Calculated properties

According to SCAN, HfNbAlC in P3m1 (remark: doubtful: it includes the strain energy of another functional's geometry) has a formation energy from the elements of -0.7 eV atom⁻¹.
According to DFT-PBEsol, LaCu2 in P6/mmm ((11-20)-plane biaxial strain: -1%) has a cell length a of 4.258 Å, a length of lattice vector c of 3.705 Å, a crystallographic density Dx of 7.517 g/cm3, a ⟨dNN⟩ of 2.660 Å, a minimum distance from La to its nearest neighbors of 3.062 Å and a first-shell La bond distance (max.) of 3.101 Å. When unstrained LaCu2 (AlB2 type, P6/mmm) is measured, a = 4.346, c = 3.807 Å (X-ray powder diffraction).
According to DFT-PBEsol, Y2WO6 in Cmce (remark: doubtful) has an electron effective mass m* of 0.43 mₑ.
At the PET-MAD-S 1.6 (machine-learned potential) level, SrPbHfTiO6 in Pmm2 (under uniaxial strain of -3.6% in the [100] direction) shows an energy difference ΔE with respect to the unstrained lattice of 12.54 meV per atom and a σ (uniaxial, tension positive) of -8.290 GPa.
According to SevenNet-0 (machine-learned potential), InB2N3 in Fmm2 (remark: doubtful: it includes the strain energy of another functional's geometry) has a formation energy from the elements of -0.6 eV atom⁻¹.
At the DFT-PBEsol level, SnSi2CGe2 in P3m1 (under an applied pressure of 10 GPa) shows a cell volume per atom of 17 Å^3/atom.
At the TPSS level, TlSrWNbO6 in F-43m shows a near-Fermi-level density of states (DOS, window half-width ≈ 0.2 eV) of 0.247 states/eV per atom.
At the MACE-MPA-0 (machine-learned potential) level, AlFeO3 in R3c (remark: not the ground state) shows a frequency of the lowest Γ-point optical mode (negative values denote imaginary frequencies) of 179.8 cm^-1.